Computed values

tetragonal SnPbS3 (space group P4/mbm) by MACE-MPA-0 (machine-learned potential) -> Hill-averaged shear modulus GH 15.91 GPa, VRH Young's modulus 43.56 GPa, elastic stiffness coefficient c11 67.25 GPa, elastic stiffness coefficient c12 59.28 GPa, elastic stiffness coefficient c13 36.65 GPa, elastic stiffness coefficient c33 98.88 GPa
rhombohedral Ni3CoMgO8 (space group R-3m) by CHGNet 0.3.0 (machine-learned potential) -> Hill-averaged shear modulus GH 38.33 GPa, VRH Young's modulus 98.33 GPa, elastic stiffness coefficient c11 183.3 GPa, elastic stiffness coefficient c12 68.04 GPa, elastic stiffness coefficient c13 37.38 GPa, elastic stiffness coefficient c33 85.87 GPa
tetragonal Bi2Cd2RbCs (space group P4mm), constrained to the CsRbMg2Bi2 lattice by PET-MAD-S 1.6 (machine-learned potential) -> Hill-averaged shear modulus GH 10.02 GPa, VRH Young's modulus 25.17 GPa, elastic stiffness coefficient c11 38.87 GPa, elastic stiffness coefficient c12 5.71 GPa, elastic stiffness coefficient c13 11.42 GPa, elastic stiffness coefficient c33 22.43 GPa
orthorhombic HgZn3S3Se (space group Amm2) by PET-OMat-S (machine-learned potential) -> Hill-averaged shear modulus GH 26.68 GPa, VRH Young's modulus 69.71 GPa, VRH Poisson's ratio 0.306, polycrystalline P-wave velocity 4.266 km s⁻¹, polycrystalline shear wave velocity 2.255 km s⁻¹, Debye temperature ΘD from the average sound velocity 265.3 K
trigonal TiNa2N2 (space group P-3m1) by PET-MAD-S 1.6 (machine-learned potential) -> Hill-averaged shear modulus GH 40.24 GPa, VRH Young's modulus 96.83 GPa, elastic stiffness coefficient c11 164.3 GPa, elastic stiffness coefficient c12 31.31 GPa, elastic stiffness coefficient c13 2.36 GPa, elastic stiffness coefficient c33 107.3 GPa
trigonal Ni2FeCo3 (space group P3m1) by MACE-MPA-0 (machine-learned potential) -> Hill-averaged shear modulus GH 66.98 GPa, VRH Young's modulus 177.8 GPa, elastic stiffness coefficient c11 306.5 GPa, elastic stiffness coefficient c12 120.1 GPa, elastic stiffness coefficient c13 89.03 GPa, elastic stiffness coefficient c33 334.7 GPa
tetragonal Ni5CoSi3 (space group I-4m2), constrained to the CoPt5Si3 lattice by PET-OMat-S (machine-learned potential) -> Hill-averaged shear modulus GH 37.67 GPa, VRH Young's modulus 92.00 GPa, elastic stiffness coefficient c11 107.5 GPa, elastic stiffness coefficient c12 26.03 GPa, elastic stiffness coefficient c13 32.13 GPa, elastic stiffness coefficient c33 99.25 GPa
SrN6 (space group P21/m) by PET-OMat-S (machine-learned potential) -> Hill-averaged shear modulus GH 14.47 GPa, VRH Young's modulus 38.42 GPa, VRH Poisson's ratio 0.328, polycrystalline P-wave velocity 4.538 km s⁻¹, polycrystalline shear wave velocity 2.298 km s⁻¹, Debye temperature ΘD from the average sound velocity 311.9 K
tetragonal Ti2Sr2P2OF2 (space group I4/mmm) by SevenNet-l3i5 (machine-learned potential) -> Hill-averaged shear modulus GH 38.25 GPa, VRH Young's modulus 98.31 GPa, elastic stiffness coefficient c11 163.6 GPa, elastic stiffness coefficient c12 52.86 GPa, elastic stiffness coefficient c13 47.50 GPa, elastic stiffness coefficient c33 91.55 GPa
orthorhombic Al4Ni2RuPt (space group Amm2) by MACE-MPA-0 (machine-learned potential) -> Hill-averaged shear modulus GH 72.99 GPa, VRH Young's modulus 193.2 GPa, VRH Poisson's ratio 0.324, polycrystalline P-wave velocity 5.821 km s⁻¹, polycrystalline shear wave velocity 2.971 km s⁻¹, Debye temperature ΘD from the average sound velocity 420.5 K
orthorhombic SnAl2GaCoSc3Ge (space group Ima2) by PET-OMat-S (machine-learned potential) -> Hill-averaged shear modulus GH 58.46 GPa, VRH Young's modulus 144.0 GPa, VRH Poisson's ratio 0.232, polycrystalline P-wave velocity 5.694 km s⁻¹, polycrystalline shear wave velocity 3.365 km s⁻¹, Debye temperature ΘD from the average sound velocity 422.1 K
RbCdCl3 (space group Pm-3m), on the lattice of RbMnCl3 by r2SCAN -> Hill-averaged shear modulus GH 21.41 GPa, VRH Young's modulus 57.42 GPa, elastic stiffness coefficient c11 110.7 GPa, elastic stiffness coefficient c12 34.82 GPa, elastic stiffness coefficient c44 14.32 GPa, VRH Poisson's ratio 0.341
HgCd4Se2Te3 (space group R3m) by MACE-MPA-0+D3(BJ) (machine-learned potential) -> Hill-averaged shear modulus GH 11.51 GPa, VRH Young's modulus 31.58 GPa, elastic stiffness coefficient c11 61.05 GPa, elastic stiffness coefficient c12 32.81 GPa, elastic stiffness coefficient c13 28.45 GPa, elastic stiffness coefficient c33 66.44 GPa
orthorhombic Ru2LiP (space group Cmcm) by MACE-MPA-0 (machine-learned potential) (remark: doubtful: it relaxed to a cell whose proportions differ from the given one's by over 8%) -> Hill-averaged shear modulus GH 65.08 GPa, VRH Young's modulus 172.6 GPa, VRH Poisson's ratio 0.326, polycrystalline P-wave velocity 5.716 km s⁻¹, polycrystalline shear wave velocity 2.903 km s⁻¹, Debye temperature ΘD from the average sound velocity 413.0 K
trigonal AlIn5P4Sb2 (space group P3m1) by r2SCAN -> Hill-averaged shear modulus GH 28.94 GPa, VRH Young's modulus 74.66 GPa, elastic stiffness coefficient c11 101.1 GPa, elastic stiffness coefficient c12 39.88 GPa, elastic stiffness coefficient c13 33.22 GPa, elastic stiffness coefficient c33 118.7 GPa
verbeekite (palladium diselenide) by r²SCAN+D3(BJ) -> Hill-averaged shear modulus GH 33.16 GPa, VRH Young's modulus 83.59 GPa, energy difference ΔE with respect to the octahedral 1T phase -6.33 meV atom⁻¹, VRH Poisson's ratio 0.260, polycrystalline P-wave velocity 3.772 km s⁻¹, polycrystalline shear wave velocity 2.147 km s⁻¹
rhombohedral CdLaPO (space group R-3m) by r2SCAN -> Hill-averaged shear modulus GH 46.17 GPa, VRH Young's modulus 117.4 GPa, elastic stiffness coefficient c11 150.1 GPa, elastic stiffness coefficient c12 59.18 GPa, elastic stiffness coefficient c13 52.33 GPa
Be4CdSe2Te3 (space group R3m) by PET-OMat-S (machine-learned potential) -> Hill-averaged shear modulus GH 32.07 GPa, VRH Young's modulus 80.44 GPa, elastic stiffness coefficient c11 98.10 GPa, elastic stiffness coefficient c12 30.80 GPa, elastic stiffness coefficient c13 27.58 GPa, elastic stiffness coefficient c33 124.3 GPa
orthorhombic SnAl2GaPtSc3Ge (space group Ima2) by PET-OMat-S (machine-learned potential) -> Hill-averaged shear modulus GH 44.82 GPa, VRH Young's modulus 115.4 GPa, VRH Poisson's ratio 0.287, polycrystalline P-wave velocity 4.891 km s⁻¹, polycrystalline shear wave velocity 2.673 km s⁻¹, Debye temperature ΘD from the average sound velocity 332.8 K
tetragonal Cu3CoTi4 (space group I4mm) by SevenNet-l3i5 (machine-learned potential) -> Hill-averaged shear modulus GH 42.12 GPa, VRH Young's modulus 115.2 GPa, elastic stiffness coefficient c11 225.6 GPa, elastic stiffness coefficient c12 83.70 GPa, elastic stiffness coefficient c13 123.7 GPa, elastic stiffness coefficient c33 196.7 GPa
AgSbF6 (space group Fm-3m) by PBEsol -> Hill-averaged shear modulus GH 7.04 GPa, VRH Young's modulus 19.73 GPa, elastic stiffness coefficient c11 65.70 GPa, elastic stiffness coefficient c12 16.96 GPa, elastic stiffness coefficient c44 1.99 GPa
cubic LaN (lanthanum nitride) (space group Fm-3m), constrained to the ThN lattice by CHGNet 0.3.0 (machine-learned potential) -> Hill-averaged shear modulus GH 40.14 GPa, VRH Young's modulus 110.8 GPa, elastic stiffness coefficient c11 205.7 GPa, elastic stiffness coefficient c12 127.8 GPa, elastic stiffness coefficient c44 40.96 GPa, VRH Poisson's ratio 0.380
C22H32Te4 (space group P-1) by rVV10 -> Hill-averaged shear modulus GH 5.16 GPa, VRH Young's modulus 13.71 GPa, VRH Poisson's ratio 0.328
cubic Ga2Np (space group Fd-3m) by MACE-MPA-0 (machine-learned potential) -> Hill-averaged shear modulus GH 34.91 GPa, VRH Young's modulus 93.01 GPa, elastic stiffness coefficient c11 165.5 GPa, elastic stiffness coefficient c12 55.73 GPa, elastic stiffness coefficient c44 25.58 GPa, VRH Poisson's ratio 0.332
Ti2NbSb (space group Ama2) by PET-OMat-S (machine-learned potential) -> Hill-averaged shear modulus GH 40.27 GPa, VRH Young's modulus 108.8 GPa, VRH Poisson's ratio 0.351, polycrystalline P-wave velocity 4.964 km s⁻¹, polycrystalline shear wave velocity 2.377 km s⁻¹, Debye temperature ΘD from the average sound velocity 303.2 K
tetragonal SnCo2Mg2 (space group P4/mbm) by SevenNet-l3i5 (machine-learned potential) -> Hill-averaged shear modulus GH 22.67 GPa, VRH Young's modulus 61.95 GPa, elastic stiffness coefficient c11 128.5 GPa, elastic stiffness coefficient c12 91.60 GPa, elastic stiffness coefficient c13 50.64 GPa, elastic stiffness coefficient c33 86.82 GPa
rhombohedral Ga7P2As3Sb2 (space group R3m) by PET-MAD-S 1.6+D3(BJ) (machine-learned potential) -> Hill-averaged shear modulus GH 39.49 GPa, VRH Young's modulus 98.36 GPa, elastic stiffness coefficient c11 121.9 GPa, elastic stiffness coefficient c12 37.82 GPa, elastic stiffness coefficient c13 30.67 GPa, elastic stiffness coefficient c33 138.1 GPa
trigonal Hg3Mg3Se2Te4 (space group P3m1) by PBEsol -> Hill-averaged shear modulus GH 12.90 GPa, VRH Young's modulus 35.04 GPa, elastic stiffness coefficient c11 61.02 GPa, elastic stiffness coefficient c12 36.17 GPa, elastic stiffness coefficient c13 28.45 GPa, elastic stiffness coefficient c33 61.71 GPa
monoclinic GaAl3S4Te2 (space group Cm) by PET-OMAD-S (machine-learned potential) -> Hill-averaged shear modulus GH 18.00 GPa, VRH Young's modulus 43.32 GPa, VRH Poisson's ratio 0.203, polycrystalline P-wave velocity 3.695 km s⁻¹, polycrystalline shear wave velocity 2.255 km s⁻¹, Debye temperature ΘD from the average sound velocity 253.4 K
rhombohedral Cu3Pt2Co2 (space group R3m) by EAM (force field) -> Hill-averaged shear modulus GH 48.99 GPa, VRH Young's modulus 133.5 GPa, elastic stiffness coefficient c11 249.5 GPa, elastic stiffness coefficient c12 133.5 GPa, elastic stiffness coefficient c13 106.2 GPa, elastic stiffness coefficient c33 264.0 GPa
Rb2PbSn2Se4 (space group C2/m) by PET-OMat-S (machine-learned potential) -> Hill-averaged shear modulus GH 8.47 GPa, VRH Young's modulus 22.03 GPa, VRH Poisson's ratio 0.301, polycrystalline P-wave velocity 2.435 km s⁻¹, polycrystalline shear wave velocity 1.300 km s⁻¹, Debye temperature ΘD from the average sound velocity 133.1 K
monoclinic Mo4N3 (space group C2/m) by PET-MAD-S 1.6 (machine-learned potential) -> Hill-averaged shear modulus GH 141.2 GPa, VRH Young's modulus 364.5 GPa, VRH Poisson's ratio 0.291, polycrystalline P-wave velocity 7.162 km s⁻¹, polycrystalline shear wave velocity 3.891 km s⁻¹, Debye temperature ΘD from the average sound velocity 584.1 K